Simulation summary

Q: What does HSE give for a nanosheet of bismuth sulphide (Bi₂S₃)?
A: The VBM depth below vacuum is 6.8 eV.

Q: What does HSE give for a nanosheet of tetradymite (Bi₂Te₂S) (R3̄m) (layer count 2)?
A: The VBM depth below vacuum is 5.6 eV.